Computed values

* BaGeBr6 [Fm-3m]: hybrid DFT (HSE06) formation enthalpy -1.1 eV/atom
* Nb1 Pt3 Se6 Te2 [P3m1, no. 156]: r²SCAN+D3(BJ) formation enthalpy -0.5 eV/atom
* As2 Na5 Rb1 [Immm, no. 71]: DFT (r2SCAN) formation enthalpy -0.5 eV/atom
* In4AlP2Sb3 [C2]: hybrid DFT (HSE06) (remark: doubtful: it includes the strain energy of another functional's geometry) formation enthalpy -0.3 eV/atom
* Bi1 Cu2 Sn1 [P3m1, no. 156]: DFT (PBEsol) formation enthalpy 0.0 eV/atom
* Au1 Ba4 Pt1 [C2/m, no. 12]: BEEF-vdW formation enthalpy -0.6 eV/atom
* Al5 Cu3 Ir1 Ni1 [P4mm, no. 99]: hybrid DFT (HSE06) formation enthalpy -0.5 eV/atom
* MgZn2O3 [P-3m1]: TPSS (remark: doubtful: it includes the strain energy of another functional's geometry) formation enthalpy -1.9 eV/atom
* Ag1 Al4 Ir1 Ni2 [R-3m, no. 166]: DFT (r2SCAN) formation enthalpy -0.6 eV/atom
* copper indium ditelluride (CuInTe2) [Pmn21, no. 31]: r²SCAN+D4 (remark: doubtful: it includes the strain energy of another functional's geometry) formation enthalpy -0.3 eV/atom; vs experimental value: CuInTe2 (I-42d): formation enthalpy = -107.1 kJ/mol
* O6 Sb1 Y1 Zr1 [P-31m, no. 162]: hybrid DFT (HSE06) formation enthalpy -2.8 eV/atom
* As1 Sb1 Sc2 [R-3m, no. 166]: hybrid DFT (HSE06) (remark: doubtful: it includes the strain energy of another functional's geometry) formation enthalpy -1.4 eV/atom
* LaPdAl [Pnma]: DFT (PBEsol) formation enthalpy -0.8 eV/atom
* C4H6Te4 [P21/c, no. 14]: HSE06+D3(BJ) formation enthalpy 0.2 eV/atom
* Au8 Nb1 W1 [P4/m, no. 83]: DFT (r2SCAN) formation enthalpy 0.2 eV/atom
* Al3 Rh5 [Cmmm, no. 65]: MACE-MPA-0 (machine-learned potential) formation enthalpy -0.8 eV/atom
* InCdBi [Pnma]: TM (remark: doubtful: it includes the strain energy of another functional's geometry) formation enthalpy 0.1 eV/atom
* Se1 Si1 Y2 [R-3m, no. 166]: hybrid DFT (HSE06) formation enthalpy -1.5 eV/atom
* RhPt5Cu4 [P4/mmm]: DFT-LDA (remark: doubtful: it includes the strain energy of another functional's geometry) formation enthalpy -0.1 eV/atom
* Ag2 I6 Ir1 [R-3, no. 148]: HSE06+D3(BJ) formation enthalpy -0.5 eV/atom
* TiMoGe2Si2 [F222]: r²SCAN+SOC formation enthalpy -0.3 eV/atom
* stannite CZGeSe: DFT (r2SCAN) formation enthalpy -0.4 eV/atom
* S4 Se2 Ta2 W1 [P-6m2, no. 187]: rev-vdW-DF2 formation enthalpy -1.0 eV/atom
* Si5Ge6C [Pm]: DFT (PBEsol) formation enthalpy 0.2 eV/atom